Simulation summary

monoclinic YCuSi2 (C2/m, no. 12), spin-orbit: if heavy
functional: isotropic Eliashberg theory in r2SCAN
Tc from the isotropic Eliashberg equations using r2SCAN with any SOC correction applied: 0.0 K

orthorhombic perovskite bismuth indate (Pna21, no. 33)
functional: AMSET without the carriers' screening of phonons (r2SCAN's bands fitted to HSE06's, with spin-orbit coupling)
μe (AMSET, 900 K): 1 cm²/(V s)
AMSET power factor at 900 K and optimal electron doping: 2.1 μW/(cm K²)
Seebeck coefficient calculated with AMSET at 900 K and an electron concentration of 10¹⁹ cm⁻³: -546 μV K⁻¹
zT_max (n-type, 900 K, assumed κ_lat): 0.18
electron drift mobility along the second-best axis at T = 900 K from AMSET: 1 cm²/(V s)
inverse electron lifetime due to polar phonons in the impurity-free crystal at 900 K: 841.0 per ps